When an O atom (bonded to 2 In and 2 Zn at 1.94 to 2.20 Å) in amorphous InGaZnO4 (cooled at 270 K/ps) (defect-free, quenched sample 4) is calculated with r2SCAN with semicore states (remark: such values missed their lab check; a learned potential made the glass; the sign means little, as η is near 1), the quadrupole coupling C_Q of ¹⁷O is -2.61 MHz.